Computed values

Task: estimate the HSE06 result for rhombohedral Br12 Ca7 Te1 (R-3).
Answer: theoretical least direct gap 5.00 eV and theoretical band gap with spin-orbit coupling 4.75 eV

Q: What does r²SCAN give for orthorhombic Cu1 Pd1 Ti4 (100) (Cmmm)?
A: The work function is 3.92 eV.

Task: estimate the HSE06 result for monoclinic Cu2 Ge1 Hg1 Se1 Te3 (Cm).
Answer: complexity factor of the holes in HSE06 0.9, hole mass in HSE06, in the lightest direction 0.18 mₑ, hole mass in HSE06, in the heaviest direction 0.72 mₑ, least vertical distance from the holes' band to the next, near its edge, in HSE06 0.06 eV, assured complexity factor of the holes in HSE06 0.9 and assured density-of-states mass of the holes in HSE06 0.33 mₑ

Q: What does r2SCAN+rVV10 give for SrAs2P (C2/m)?
A: The energy of formation is -0.75 eV per atom.

Q: What does r2SCAN+rVV10 give for tetragonal O9 Sr2 Ta5 (P4/mmm)?
A: The volume is 12.8 Å³ per atom.

Task: estimate the G0W0 with the Wannier-Mott model (from r2SCAN) result for Ge8Se7S (P-1) (remark: with the binding by the Wannier-Mott model).
Answer: theoretical optical gap by G0W0 and the Bethe-Salpeter equation 1.58 eV

Q: What does r²SCAN give for the (110) surface of CdInAlO4 (Imma)?
A: The adsorption energy of NH3 on a metal or metalloid ion is -0.95 eV.

Q: What does HSEsol give for GaAl31Si16Te16 (P2)?
A: The theoretical band gap with spin-orbit coupling is 1.36 eV, the density is 3.41 g/cm³ and the energy above competing phases is 42 meV/atom.